DFT results

1. bare W(110), full inhibitor layer of trimethoxy(propyl)silane (bound by Si(nPr)(OMe)3 → SiC5H13O2* + CH2O* + ½ H2), 1.48 nm² cell, 2.0 molecules per nm²: rev-vdW-DF2//r²SCAN+rVV10 (remark: r2SCAN+rVV10 missed its lab check on layers' densities and losses; its electronic state is in doubt) layer-averaged reaction energy per molecule -2.00 eV, re-adsorption reaction energy of the least strongly bound molecule -1.71 eV